Simulation summary

With PBEsol, we obtain for a neutral zirconium antisite on the iron site (9-fold site) in trigonal Zr3Fe4Sb2 (P31m) (calculated in a cell of 27 atoms) a mean outward shift of the defect site's first shell of neighbours of 0.197 Å and a largest shift of a host atom of 0.311 Å.
With PBEsol, we obtain for a neutral Li vacancy (site 2 of 2) in Li2TaNbO6 (R3) (40-atom cell) a mean outward shift of the defect site's first shell of neighbours of 0.110 Å and a largest shift of a host atom of 0.145 Å.
With PBE, we obtain for a neutral oxygen-site vacancy (site 2 of 2) in orthorhombic GeSiO4 (C2221) (calculated in a cell of 24 atoms) a mean outward shift of the defect site's first shell of neighbours of -0.287 Å and a largest shift of a host atom of 0.614 Å.
With PBEsol, we obtain for a neutral B vacancy in cristobalite-type BAsO4 (I-4) (30-atom cell) a mean outward shift of the defect site's first shell of neighbours of 0.011 Å and a largest shift of a host atom of 0.243 Å.
With r2SCAN+D3(BJ), we obtain for a neutral molybdenum antisite on the titanium site in trigonal WTiMoS6 (P3m1) (calculated in a cell of 36 atoms) a mean outward shift of the defect site's first shell of neighbours of -0.012 Å and a largest shift of a host atom of 0.022 Å.
Calculations on a neutral barium-site vacancy in tetragonal BaPtSi3 (I4mm) (calculated in a cell of 25 atoms) with PBEsol yield a mean outward shift of the defect site's first shell of neighbours of -0.071 Å and a largest shift of a host atom of 0.146 Å.
With PBE, we obtain for a neutral aluminum-site vacancy (site 2 of 3) in monoclinic LuAl3O6 (Cm) (calculated in a cell of 30 atoms) a mean outward shift of the defect site's first shell of neighbours of 0.323 Å and a largest shift of a host atom of 0.843 Å.
Calculations on a neutral rhodium antisite on the niobium site in cubic Nb3Rh (Pm-3n) (calculated in a cell of 32 atoms) with PBE yield a mean outward shift of the defect site's first shell of neighbours of -0.011 Å and a largest shift of a host atom of 0.049 Å.
With rVV10, we obtain for a neutral monovacancy (site 2 of 2) in graphite (C) (P63/mmc) (calculated in a cell of 48 atoms) a mean outward shift of the defect site's first shell of neighbours of 0.029 Å and a largest shift of a host atom of 0.034 Å.
Calculations on a neutral cesium antisite on the rubidium site in tetragonal CsRbI2 (P4/mmm) (calculated in a cell of 32 atoms) with PBEsol yield a mean outward shift of the defect site's first shell of neighbours of 0.041 Å and a largest shift of a host atom of 0.042 Å.
With PBE, we obtain for a neutral gallium antisite on the indium site (site 2 of 3) in monoclinic In3GaP4 (Cm) (calculated in a cell of 32 atoms) a mean outward shift of the defect site's first shell of neighbours of -0.121 Å and a largest shift of a host atom of 0.140 Å.
Calculations on a neutral oxygen-site vacancy (site 4 of 4) in trigonal ZrSi3O8 (P3) (calculated in a cell of 36 atoms) with PBEsol yield a mean outward shift of the defect site's first shell of neighbours of -0.256 Å and a largest shift of a host atom of 0.303 Å.
Calculations on a neutral sulfur antisite on the tantalum site in trigonal TaMoS3Se (P3m1) (calculated in a cell of 24 atoms) with rev-vdW-DF2 yield a mean outward shift of the defect site's first shell of neighbours of 0.105 Å and a largest shift of a host atom of 0.260 Å.
With PBE, we obtain for a neutral tantalum-site vacancy (site 1 of 2) in monoclinic TaNbP2 (Cm) (calculated in a cell of 24 atoms) a mean outward shift of the defect site's first shell of neighbours of -0.031 Å and a largest shift of a host atom of 0.074 Å.
With PBE, we obtain for a neutral zinc-site vacancy in trigonal MgZnO2 (P3m1) (calculated in a cell of 36 atoms) a mean outward shift of the defect site's first shell of neighbours of 0.247 Å and a largest shift of a host atom of 0.365 Å.
Calculations on a neutral tin-site vacancy in monoclinic SnGeSi4 (P21) (calculated in a cell of 24 atoms) with r2SCAN yield a mean outward shift of the defect site's first shell of neighbours of -0.070 Å and a largest shift of a host atom of 0.222 Å.